Simulation summary

| formula | symmetry | theory | result |
|---|---|---|---|
| MnAlO3 | P-1 | r²SCAN | theoretical widest gap in the density of states around EF 1.750 eV; theoretical HOMO-LUMO gap 1.750 eV |
| SiGeO4 | P63mc | r2SCAN+D3(BJ) | enthalpy of formation -2.3 eV/atom |